First-principles data

| compound | symmetry | method | polycrystalline longitudinal sound velocity [km/s] | transverse sound velocity vt of the polycrystalline aggregate [km/s] | ΘD (elastic) [K] |
|---|---|---|---|---|---|
| YCu4Ga | #65 | GGA-PBEsol | 5.022 | 2.643 | 359.1 |